Simulation summary

MgCuP [P6_3/mmc] by SCAN+rVV10 (remark: doubtful: it includes the strain energy of another functional's geometry) → energy of formation -0.45 eV/atom
Ga5As3Te3 [Pmm2], neutral vacant Te site (Va_Te) (3-fold site), supercell of 66 atoms by DFT-PBEsol → density of states within about 0.4 eV of the Fermi level 0.099 states/eV per atom
Ga7AlSe7S [P3m1] by DFT (LDA) → calculated widest gap near the Fermi level 0.841 eV, calculated gap between filled and empty levels 0.841 eV
TaMo6 [R-3m] by EAM (force field) → shear modulus (Hill average) 115.7 GPa, Young's modulus (Hill average) 301.9 GPa, elastic constant C11 410.5 GPa, elastic constant C12 181.1 GPa, elastic constant C13 184.3 GPa, elastic constant C33 404.9 GPa
Ta3V3Rh2 [R32], (10-10) surface, 10.0 Å thin film by DFT-r2SCAN → mean distance to the nearest neighbour 2.533 Å, distance between the film's outermost nuclei 8.760 Å, shortest distance between two atoms 2.461 Å
Sb3Se4 [C2/m], free-standing 2D crystal, 1-layer by rev-vdW-DF2 (remark: doubtful: it relaxed to a cell whose proportions differ from the given one's by over 8%) → cleavage energy 0.35 J/m2
Hf2TiS6, neutral S on the Hf site (S_Hf) in a sheet, pure-element reservoirs, 36-atom supercell by mBEEF (remark: doubtful: it includes the strain energy of another functional's geometry) → defect formation energy 6.82 eV
La2Pt2PAsO2 [P4mm] by DFT-PBEsol → volume 17.8 Å³/atom
Sn3Ge3Si2 [Pm], Tl substituting for Sn (Tl_Sn) (next to 2 Ge, 1 Si and 1 Sn), 1 out of 12 by r2SCAN+D3(BJ)-ATM → substitution energy 1.10 eV
MnNi4Si2Ge4 [I-42m] by PBEsol+DMFT → largest lasting moment of a d shell in the paramagnet 3.766 μB, largest instantaneous moment of a d shell 3.876 μB
BiTeO4 [P1], Sb substituting for Te (Sb_Te) (3-fold site), 1 out of 8 by OFR2 → net spin moment of the cell 1 μB, largest spin moment on one atom 0.242 μB
Ag2MnCr2S6 [C2/m], (010) surface, 5.1 Å thin film by HISS (remark: doubtful: the result may owe much to the strain of another method's geometry) → ionization energy 5.79 eV
YRu2Ga2C [P4/mmm], Ag substituting for Ru (Ag_Ru), 1 out of 8 by HSE12s → density of states within about 0.4 eV of the Fermi level 0.335 states/eV per atom
NiPt7Al4 [Pm] by DFT-PBEsol → energy of formation -0.83 eV/atom
Y2AuZn5 [P2_1/m], Sn substituting for Zn (Sn_Zn) (6-fold site), 1 out of 20 by DFT-r2SCAN → substitution energy -0.06 eV
IrRhZnSi [F-43m], neutral Si on the Ir site (Si_Ir), supercell of 64 atoms by DFT-r2SCAN → density of states within about 0.4 eV of the Fermi level 0.417 states/eV per atom
La2Pd6Al, (10-10) surface slab, roughly 10 angstroms thick, using the ordered phase's crystallographic axes, outermost lanthanum atoms replaced by lutetium by DFT-HSE06 → calculated band gap 0.00 eV
AlZn7S5Te3 [P1], pair in the close arrangement by AM05 (remark: doubtful: it includes the strain energy of another functional's geometry) → interaction energy of the pair (negative for attraction) -0.803 eV
RhSn2 [I4/mcm], Bi substituting for Sn, 1 in 16 by r2SCAN+rVV10+SOC → density of states within about 0.4 eV of the Fermi level 0.371 states/eV per atom
Ir3Cu [C2/m], neutral vacant Ir site (Va_Ir) (next to 4 Cu and 8 Ir), 36-atom cell, Ir-rich growth conditions by r2SCAN+SOC (remark: doubtful: it includes the strain energy of another functional's geometry) → defect formation energy 1.71 eV
CaCo2BP [I4mm], (100) surface, 3.6 Å thin film by DFT-PBEsol → mean distance to the nearest neighbour 2.148 Å, distance between the film's outermost nuclei 2.522 Å, shortest distance between two atoms 1.959 Å
MgAgAs-type ErPdSb, Co substituting for Pd (Co_Pd), 1 out of 8 by DFT-HSE06 → density of states within about 0.4 eV of the Fermi level 0.129 states/eV per atom, spin polarisation near the Fermi level -75.86 %, net spin moment of the cell 24.95 μB, largest spin moment on one atom 3.009 μB
Zn4Te3Se [R-3m] by sX-LDA (remark: doubtful: it includes the strain energy of another functional's geometry) → energy of mixing from ZnTe and ZnSe in the R-3m structure 7.481 meV/atom
HfSi2C3 [P3m1], In substituting for Si (In_Si) (site 3 of 4), 1 out of 16 by AK13 → calculated widest gap near the Fermi level 1.317 eV, calculated gap between filled and empty levels 0.000 eV
GeSiC3 [Imm2] by GFN1-xTB (tight binding) (remark: doubtful: the average over energy may be far from the value at the Fermi level itself, and can even change the other way) → density of states within about 0.4 eV of the Fermi level 0.077 states/eV per atom
NiFe [I4_1/amd], (101) surface, 12.5 Å thin film by BEEF-vdW (remark: doubtful: it includes the strain energy of another functional's geometry) → surface energy 2.41 J/m2
Ga3N2P [Cmc2_1] by HISS → calculated band gap 3.57 eV
Ba3Rh2BiO9 [P-3m1], neutral O self-interstitial (O_i), supercell of 30 atoms by DFT-r2SCAN → largest shift of a host atom 0.745 Å
FePt2Ni [P4/mmm], Mn substituting for Fe (Mn_Fe), 1 out of 8 by MACE-MPA-0 (machine-learned potential) → substitution energy -0.43 eV
Ti4Pt3NiGe4 [R3m], neutral vacant Ge site (Va_Ge) (site 2 of 4), pure-element reservoirs, 36-atom supercell by vdW-DF2 (remark: doubtful: it includes the strain energy of another functional's geometry) → defect formation energy 2.26 eV
La3Zn2Sn2 [Immm] by BEEF-vdW → density of states within about 0.4 eV of the Fermi level 0.901 states/eV per atom
Ga2BP3 [P3m1], neutral P vacancy (next to 1 B), 24-atom cell, from the pure elements by DFT-r2SCAN → defect formation energy 3.21 eV